First-principles data

According to mBEEF, tetragonal BaHAt (#129) (remark: doubtful: it includes the strain energy of another functional's geometry) has an enthalpy of formation of -1.4 eV atom⁻¹.